DFT results

Crystal & Space group & Case & Theory & Result \\
\hline
tetragonal SmIn2O4Cl & P4/mmm & constrained to the SmBi2O4Cl lattice & hybrid DFT (HSE06) & density of states within about 0.2 eV of the Fermi level 0.276 states/eV per atom; spin polarisation near the Fermi level 99.51 %; largest spin moment on one atom 4.988 μB \\
rhombohedral AgIn2F7 & R-3m & - & SevenNet-0 (machine-learned potential) & shear modulus (Hill average) 16.25 GPa; Young's modulus (Hill average) 45.51 GPa; elastic constant C11 99.85 GPa; elastic constant C12 77.43 GPa; elastic constant C13 49.80 GPa; elastic constant C33 132.0 GPa \\
Ga4Al3P6As & R3m & - & PET-OMat-S (machine-learned potential) & formation energy -0.49 eV per atom \\
monoclinic CrAu5 & Pm & - & hybrid DFT (HSE06) & calculated band gap 0.00 eV \\